DFT results

Compound	Space group	Theory	Mean Bader effective charge QB of Mn [e]	Mean Bader effective charge QB of Ni [e]	Mean Bader effective charge QB of In [e]
InNiMn2	F-43m	DFT-r2SCAN	0.35	-0.59	-0.11